r2SCAN+U gives monoclinic BaFeMo2O8 (C2/m) an on-site magnetic moment m_Fe of 3.48 μB.